Calculated properties

When hexagonal Sc3AuAl3Ge2 (P-62m) is calculated with r2SCAN, the wavelength (dip in reflectance) is 390 nm and the reflectance (dip in reflectance) is 45 %. When orthorhombic ZnMn11O16 (C222) is calculated with r²SCAN+U, the volume is 11.2 Å³ per atom. When triclinic Mn3Fe4V6O24 (P-1) is calculated with r²SCAN+U, the elastic constant (C45) is 0.2 GPa, the elastic constant (C46) is -4.0 GPa and the elastic constant (C56) is 2.0 GPa. When trigonal KAgReCl6 (P-31c) is calculated with r²SCAN+rVV10, the volume is 27.5 Å³ per atom.